Simulation summary

* BeZn3SeTe3 (Cm): PET-OMAD-S (machine-learned potential) average volume per atom 25.1 A^3/atom
* UPb2 (Cmmm), (100) facet, 6.7 Å thick: HSE06 work function 3.77 eV
* Ta4NbWP6 (Imm2), neutral P vacancy (next to 2 Nb, 3 Ta and 1 W), 36-atom cell, from the pure elements: r2SCAN E_f 4.46 eV
* Ba2SrAu2Zn2As4 (C2/m): PBEsol formation energy referenced to the P-3m1 phases of Ba3Au2Zn2As4 and Sr3Au2Zn2As4 4.741 meV per atom
* ordered Ta1.25Nb0.75C (Cm), neutral Ta vacancy defect (Vac(Ta)) (site 2 of 5), 36-site supercell, all Δμ = 0 relative to the elemental phases: r2SCAN+D3(BJ)-ATM E_f 5.43 eV
* SrPtPoO6 (P312), (11-20) facet, 8.1 Å thick: r2SCAN+D3(BJ) calculated band gap E_g 0.31 eV
* SnGeSeTe (P3m1), neutral antisite Ge on the Te sublattice (Ge(Te)) (site 2 of 3), simulation box of 48 atoms: r2SCAN average nearest-neighbor outward relaxation at the defect site -0.329 Å, largest displacement magnitude among host-lattice atoms 0.347 Å
* Mo3Cr (Pm-3n), neutral Cr vacancy defect (Vac(Cr)), supercell of 32 atoms, under molybdenum-rich conditions: SevenNet-0 (machine-learned potential) E_f 1.94 eV
* ScNb2Rh9 (P4/mmm): BEEF-vdW DOS near E_F (about ±0.4 eV) 0.837 states/eV per atom
* CdSnGe2O6 (C2/c), (001) facet, 7.9 Å thick: HISS conduction band minimum below the vacuum level 3.26 eV
* Sr2CuS2O (Immm): MACE-MPA-0 (machine-learned potential) bulk modulus B 61 GPa
* Ga3AlP2Sb2 (Pm): HSE06 directionally averaged hole effective mass (harmonic mean) 0.180 m_0
* C15 TiCr2, Ta substituting for Ti (Ta(Ti)), 1 out of 8: r2SCAN+SOC DOS near E_F (about ±0.4 eV) 0.566 states/eV per atom
* Fe3Pd5 (P4/mmm), (110) facet, 3.8 Å thick: HSEsol work function 4.72 eV
* Hf5C4N (Immm), (010) surface, 6.9 Å film: optPBE-vdW (remark: doubtful: it includes the strain energy of another functional's geometry) surface formation energy 1.92 J/m2
* Sc4In2AlN7 (Cm), neutral In vacancy defect (Vac(In)) (site 2 of 2), simulation box of 42 atoms: optPBE-vdW (remark: doubtful: the moment doesn't fit the electron count, so bands are partly filled on this k-mesh) calculated largest gap near E_F 1.165 eV, calculated energy gap between occupied and unoccupied states 0.000 eV
* MgHf3N (Cmcm), As substituting for N (As(N)), 16.7% As doping: LDA DOS near E_F (about ±0.4 eV) 0.588 states/eV per atom
* Ir3CuAl4 (P4/mmm): PBEsol DOS near E_F (about ±0.2 eV) 0.205 states/eV per atom, arithmetic mean of the Voigt and Reuss shear moduli 107.3 GPa, VRH Young's modulus 275.2 GPa, single-crystal elastic constant C11 350.3 GPa, single-crystal elastic constant C12 138.3 GPa, single-crystal elastic constant C13 163.5 GPa
* EuOBr (P4/nmm): r2SCAN DOS near E_F (about ±0.4 eV) 0.634 states/eV per atom, spin polarisation near the Fermi level 96.26 %, largest on-site spin moment 5.924 μB
* PbSnSTe (P1), Se substituting for Te (Se(Te)) (next to 2 Pb and 4 Sn), 1 out of 8: SevenNet-0 (machine-learned potential) substitution energy -0.29 eV
* BeZn2SSe2 (Imm2), (100) facet, 3.8 Å thick: PBEsol surface formation energy 0.37 J/m2
* Ca2Ag4Zn3Al (P-4m2), neutral Ag vacancy (site 2 of 3), 30-atom cell: r2SCAN average nearest-neighbor outward relaxation at the defect site -0.066 Å, largest displacement magnitude among host-lattice atoms 0.160 Å
* FePd2Au (P4/mmm): PBEsol lattice constant a 2.767 Å, c lattice constant 7.581 Å, theoretical density 13.32 g/cm^3, mean nearest-neighbour distance 2.642 Å, smallest interatomic separation 2.601 Å
* Y3As2Bi (P-3m1): r2SCAN+SOC DOS near E_F (about ±0.4 eV) 0.177 states/eV per atom